Calculated properties

compound, system, method, remark, MTCS at 3000 eV [Å²]
an isolated pair of neutral Al and Sn atoms, "lowest electronic state found, classical scattering by the repulsive part of the potential, by centre-of-mass energy", scalar-relativistic MP2, not checked against measurements; the basis may hold a barely bound electron too tightly, 0.558